Al7InAs7Sb (space group Cm)
functional: DFT (LDA)
calculated widest gap near the Fermi level: 1.077 eV
calculated gap between filled and empty levels: 1.077 eV

MnMoNbTa (space group F-43m)
functional: DFT-PBEsol
remark: without LO-TO splitting
top optical phonon: 243 cm⁻¹